Calculated properties

* Ir$_2$GaSn (#187): DFT-r2SCAN density of states within about 0.4 eV of the Fermi energy 0.423 states/eV per atom